A-La$_2$O$_3$, C substitutional on O (C$_{O}$), spin magnetic moments of 0 and 1 μB in charge states +6 and +5, respectively, metastable in charge state +5 by HISS (remark: it has rearranged away from the named sites; one charge is never the lowest (negative U); an unsure charge correction; such values missed their lab check) -> vertical photoluminescence energy for electron capture at charge +6 1.03 eV, optical ionization energy (vertical) for electron detrapping from charge +5 3.47 eV
Si$_2$Zr (Cmcm), S interstitial (S$_{i}$), S pushes one Si aside and takes its lattice position, S$_2$ atmosphere at 1 bar, barring compound formation by DFT-r2SCAN (remark: not checked against measurements) -> log₁₀ solubility of S (S/host atomic ratio) at 100 °C -39.6, log₁₀ solubility of S (S/host atomic ratio) at 400 °C -23.9, log₁₀ solubility of S (S/host atomic ratio) at 800 °C -16.6
gaseous W(OH), name: hydroxotungsten by PBE0-D3(BJ)//ωB97X-D3(BJ) (remark: not checked against measurements; a ground state's spin is unsure; this method's vertical and adiabatic electronic energies are in an impossible order, so at least one is poor) -> adiabatic electron affinity EA_ad 0.93 eV
N at the Σ19 (331)[1-10] symmetric tilt grain boundary in fcc Cu, one solute atom per 1.11 nm² by DFT-r2SCAN (remark: only its sign was checked against measurements) -> change in Griffith work of interfacial separation per solute atom (Rice-Wang, negative if embrittling), solute kept at the site where cleavage finds it -0.34 eV, solute-induced change in work of separation, without solute migration to a more stable surface site -0.05 J/m^2
Si0.5Ge0.5(100)-(2×1), with one H on each dimer atom, etch step H(g) → H (on the site's neighbour Ge), with the surface's Ge-Ge parted (the first reaction of H• near the Ge-Ge back bond of (*Ge)(*Si)GeH2; once the site has reacted with 1 H2), near the site: one Ge that starts bonded to Si at 2.39, Ge at 2.43, Ge at 2.44 and Ge at 2.45 Å, 1.22 nm² cell by r2SCAN+rVV10 (remark: one random arrangement of the alloy) -> d(Ge–H) of the new bond in the product 1.57 Å
amorphous ternary oxide containing gallium and zinc in a mole ratio of 2 to 1, Ga atom (bonded to 4 O; 3.03 Å from the defect) at interstitial H (charge -1; as a hydroxyl; nearest metals Ga at 2.4 Å, Zn at 2.4 Å, Zn at 2.5 Å, Ga at 3.0 Å and Ga at 3.4 Å) by DFT-r2SCAN (remark: such values missed their lab check; a learned potential made the glass; metals trap two of the electrons; includes a lasting rearrangement of the glass) -> NQCC C_Q for Ga-71 -10.0 MHz, η$_Q$ 0.66
bare tetragonal SrTiO3(001), SrO-ended, ordered monolayer of the phosphonic acid C10H6F17O3P (R-PO(OH)2 → RPO3H* + H*, R = 1H,1H,2H,2H-perfluorodecyl, H* on a surface anion), 3.3 molecules per nm², 1 per cell by r2SCAN+rVV10 on rev-vdW-DF2 geometries (remark: not checked against measurements; protons moved, so the layer isn't quite the equation's product; includes a rearrangement of the surface) -> ΔE$_{rxn}$ per molecule (vs uncoated surface + gas, negative if favourable) -3.95 eV
Si-Si bond cleavage in SiH(SiH$_3$)$_2$-SiH$_3$ (a cluster model of silicon) by HF in aqueous solution, 2 more waters included explicitly, 1 mol dm⁻³ etchant, proceeds directly with no adduct by ωB97M-V/SMD//B3LYP-D4 (remark: this method missed its lab check) -> reactant complex (RC) electronic energy relative to infinitely separated reactants -18.2 kJ/mol, electronic energy of the transition state relative to the separated reactants (Si-F forms, Si-Si breaks and 3 H transfers) 82.3 kJ/mol, electronic energy ΔE of the product complex referenced to the free reactants -87.1 kJ/mol
H_O (one H on an O site) in amorphous In-Ga-Zn oxide with In:Ga:Zn = 4:2:3, site-averaged by HSE06 (relaxed in HSE06) + transition-state theory with r2SCAN prefactors (remark: a learned potential made the glass; not checked against measurements; in r2SCAN it would probably ionise first at some sites) -> log₁₀ Γ (Γ in s⁻¹), minimum-barrier H hop between metal sites, charge +1, T = 100 °C -9.6, log₁₀ Γ (Γ in s⁻¹), minimum-barrier H hop between metal sites, charge +1, T = 250 °C -3.0, log₁₀ Γ (Γ in s⁻¹), minimum-barrier H hop between metal sites, charge +1, T = 400 °C 0.6
AlSb (F-43m) with C on 1.56% of the Sb sites (2.7×10²⁰ cm⁻³), periodic array of neutral dopants, at the undoped r2SCAN+rVV10 lattice, no spin-orbit coupling by LAK on r2SCAN geometries (remark: not checked against measurements) -> change in VBM energy due to doping, with the host atom cores as reference 0.028 eV, unfolded weight at the valence band edge E$_v$ 98 %, C-projected weight of the valence-band edge 0.5 %, E$_C$(doped) − E$_C$(undoped) with the host cores aligned -0.015 eV, spectral weight retained by the conduction band edge 69 %, C character of the CBM 3.8 %
a-Ga$_2$O$_3$, Ga atom (neighbours O at 1.79, 1.83, 1.86 and 2.03 Å; nearest metal Ga at 3.07 Å; 2.4 Å from the defect) at interstitial H (charge +1; as a hydroxyl; nearest metals Ga at 2.4 Å, Ga at 2.4 Å, Ga at 2.6 Å, Ga at 2.7 Å and Ga at 3.4 Å) by DFT-r2SCAN (remark: such values missed their lab check; a learned potential made the glass) -> NQCC C_Q for Ga-71 32.3 MHz, η$_Q$ 0.12
gaseous SiF3(NH3), name: amminetrifluorosilicon by binary-encounter-Bethe (BEB) theory on G0W0 levels//ωB97X-D3(BJ) (remark: not checked against measurements) -> electron energy at the ionization cross section maximum 98 eV